First-principles data

compound; symmetry; functional; shear modulus μ [GPa]; Young's modulus of elasticity [GPa]
GaSiO3; P-31m, no. 162; r²SCAN; 80; 205
Au4Bi7YO18; P1, no. 1; r²SCAN; 36; 91